Relaxed structures from a DFT study of the aqueous cleavage of the Si-N bond of SiF3-N(SiH3)2 (a cluster model of silicon nitride) by acid hydrolysis with H3O⁺; no further explicit waters

They can include metastable forms and fragments. Learned potentials proposed many of the starting structures.

The reactants' complex (3 F, 9 H, 1 N, 1 O and 3 Si atoms, charge +1, singlet), relaxed in B3LYP-D4 in a continuum of water:
17
pbc="F F F"
F -1.411 -0.804 1.442
Si 0.082 -1.303 1.107
F 0.826 -1.226 2.507
F -0.053 -2.839 0.732
N 0.804 -0.438 -0.127
Si 1.319 -1.202 -1.648
Si 1.099 1.307 0.028
O -2.894 1.305 0.502
H 0.16 -1.832 -2.316
H 2.363 -2.215 -1.382
H 1.862 -0.098 -2.471
H 2.549 1.578 -0.077
H 0.371 2.025 -1.041
H 0.584 1.7 1.36
H -2.398 0.528 0.864
H -2.594 2.112 0.972
H -2.667 1.403 -0.448

The products' complex (3 F, 9 H, 1 N, 1 O and 3 Si atoms, charge +1, singlet), relaxed in B3LYP-D4 in a continuum of water:
17
pbc="F F F"
F 2.223 0.334 1.352
Si 2.479 -1.082 0.699
F 3.03 -2.05 1.823
F 3.632 -0.925 -0.373
N -1.346 0.034 -0.194
Si -0.585 0.643 -1.767
Si -1.766 1.273 1.111
O 1.087 -1.563 0.072
H 0.712 1.208 -1.36
H -1.522 1.663 -2.271
H -0.472 -0.535 -2.644
H -0.511 2.01 1.342
H -2.214 0.49 2.276
H -2.826 2.105 0.515
H 0.958 -2.426 -0.357
H -2.196 -0.512 -0.417
H -0.684 -0.668 0.192

An intermediate (3 F, 9 H, 1 N, 1 O and 3 Si atoms, charge +1, singlet), relaxed in B3LYP-D4 in a continuum of water:
17
pbc="F F F"
F 1.792 -1.074 -0.088
Si 0.66 -0.325 -0.94
F 1.057 1.049 -1.659
F -0.727 -1.099 -1.162
N -0.027 0.587 0.566
Si -1.688 1.345 0.278
Si 0.001 -0.388 2.137
O 1.245 -1.167 -2.498
H -1.744 2.52 1.167
H -1.752 1.704 -1.15
H -2.661 0.303 0.652
H -0.964 0.29 3.025
H -0.441 -1.746 1.774
H 1.377 -0.327 2.654
H 0.62 1.379 0.723
H 1.144 -2.134 -2.597
H 2.108 -0.918 -2.883

The reactants' complex (3 F, 9 H, 1 N, 1 O and 3 Si atoms, charge +1, singlet), relaxed in B3LYP-D4 in a continuum of water:
17
pbc="F F F"
F -0.996 2.512 -0.731
Si -1.073 0.995 -1.142
F -2.532 0.462 -0.91
F -0.698 0.849 -2.664
N 0.061 0.072 -0.174
Si 0.437 -1.651 -0.811
Si 1.649 0.957 0.287
O -1.275 -0.212 2.085
H 1.576 -1.471 -1.727
H -0.799 -2.082 -1.491
H 0.756 -2.419 0.402
H 2.552 -0.138 0.683
H 2.066 1.646 -0.947
H 1.284 1.864 1.386
H -1.833 -1.008 2.09
H -0.715 -0.286 2.876
H -0.462 -0.09 0.788
